First-principles data

formula  space group  case  method  remark  CBM effective mass [m₀]
MoSSe  R3m  sheet, number of layers: 1  HISS  -  0.41
Hf3TiSe8  P1  -  DFT-r2SCAN  doubtful  1.74
ScHI2  R3m  -  HISS+SOC  doubtful  0.94
SbTeCl  P3m1  -  HISS+SOC  -  0.18
La3AlGa4SnO14  P3  -  EV93  -  0.49
Ge2PN3  P21  -  TASK  -  0.57
Zr6N6TeS2  P-31m  -  WC  doubtful: the gap is so narrow that the bands may be inverted  0.42
Sn2Si5C  I-4  -  DFT (LDA)  -  0.24
Zn2Cd2STe3  Cmm2  -  mTASK  -  0.16
CoRh3Te4Br4  R3m  -  DFT-HSE06  -  0.51
NaCu3ZrTeSeS2  Cm  -  WC  -  0.31
Ag3AlGa2S6  P31m  -  DFT-r2SCAN  -  0.37
Zn4SeSTe2  I-4  -  DFT-PBEsol  -  0.10
BaZnTiSe4  P4/nbm  -  HISS  -  1.04
MgZn4S4Se  Imm2  -  BEEF-vdW  -  0.18
Zn3HgSSeTe2  Fmm2  -  DFT-PBEsol  -  0.05
bismuth(III) telluride  R3m  sheet, thickness of 3 layers  rVV10  -  0.07
AgBi2S3F  P21/m  -  DFT-r2SCAN  -  0.49
Zn3S2Te  Imm2  -  MS1  -  0.15
ordered GeSe0.5Te0.5  R3m  -  vdW-DF-cx  -  0.21
Cs2OsO2Cl4  I4/mmm  -  DFT-PBEsol  -  4.99
BeZnTe2  Pmc21  -  DFT-PBEsol  -  0.31
BeZn2Hg2Te5  P1  -  DFT-r2SCAN  -  0.09
Y2ScGaC2O2  P2/m  -  DFT-r2SCAN  -  0.40
TiSn4S8Se2  C2/m  sheet, 1 layer  rev-vdW-DF2  doubtful: the gap is so narrow that the bands may be inverted  0.98
Rb4IrO4  C2/m  -  DFT-r2SCAN  doubtful  4.01
RbNa2Bi  Pmmn  -  r2SCAN+rVV10  doubtful: the gap is so narrow that the bands may be inverted  0.07
AgAuHgO4  P-1  -  DFT-PBEsol  -  1.24
MoGaO3  C2/c  -  HISS  not the ground state  0.43
Po2SO3  Pn-3m  -  DFT (LDA)  -  0.12
AlOCl  Pca21  -  r2SCAN+rVV10  -  0.48
Ba2BiI  R-3m  -  r2SCAN-L  -  0.42